{"compound": "Sc2TiCN2", "space_group": "P-3m1", "method": "r²SCAN", "D_calc [g/cm³]": 4.44, "cohesive energy [eV/atom]": 6.50, "DOS at the Fermi level [per eV per atom]": 0.29}
{"compound": "Ni2CrWO8", "space_group": "Amm2", "method": "r²SCAN", "D_calc [g/cm³]": 5.56, "formation energy with respect to competing phases [meV atom⁻¹]": 40, "cohesive energy [eV/atom]": 5.41}
{"compound": "Ac4AsS3", "space_group": "C2/m", "method": "r²SCAN", "D_calc [g/cm³]": 7.56, "formation energy with respect to competing phases [meV atom⁻¹]": -1, "cohesive energy [eV/atom]": 5.42, "DOS at the Fermi level [per eV per atom]": 0.42}
{"compound": "Ho3AsSeS", "space_group": "No. 186", "method": "r2SCAN+rVV10", "D_calc [g/cm³]": 8.39, "formation energy with respect to competing phases [meV atom⁻¹]": 26, "DOS at the Fermi level [per eV per atom]": 0.27}
{"compound": "CoNb2O6", "space_group": "P42/mnm", "experiment": "CoNb2O6 (Pbcn): density 5.56 g/cm³", "method": "r2SCAN+U", "D_calc [g/cm³]": 5.48, "formation energy with respect to competing phases [meV atom⁻¹]": 24}
{"compound": "SbOSe", "space_group": "C2/m", "method": "r2SCAN+rVV10", "D_calc [g/cm³]": 5.28, "formation energy with respect to competing phases [meV atom⁻¹]": 156, "cohesive energy [eV/atom]": 3.50}
{"compound": "Po3Te2", "space_group": "R-3m", "method": "rev-vdW-DF2", "D_calc [g/cm³]": 8.36, "formation energy with respect to competing phases [meV atom⁻¹]": 7, "DOS at the Fermi level [per eV per atom]": 0.61}
{"compound": "Sc2TeS2", "space_group": "No. 71", "method": "r2SCAN+rVV10", "D_calc [g/cm³]": 3.77, "formation energy with respect to competing phases [meV atom⁻¹]": 25, "cohesive energy [eV/atom]": 5.35}
{"compound": "RbCu3Se2", "space_group": "C2", "method": "r2SCAN+rVV10", "D_calc [g/cm³]": 5.98, "cohesive energy [eV/atom]": 3.62}
{"compound": "Cr2O5", "space_group": "No. 15", "method": "r²SCAN", "D_calc [g/cm³]": 4.58, "formation energy with respect to competing phases [meV atom⁻¹]": 176, "cohesive energy [eV/atom]": 4.76}
{"compound": "Ti2ON", "space_group": "R-3m", "method": "r²SCAN", "D_calc [g/cm³]": 5.39, "formation energy with respect to competing phases [meV atom⁻¹]": 39, "cohesive energy [eV/atom]": 6.58, "DOS at the Fermi level [per eV per atom]": 0.41}
{"compound": "NaCoPtO4", "space_group": "No. 59", "method": "r²SCAN", "D_calc [g/cm³]": 6.79, "formation energy with respect to competing phases [meV atom⁻¹]": -3, "cohesive energy [eV/atom]": 4.47}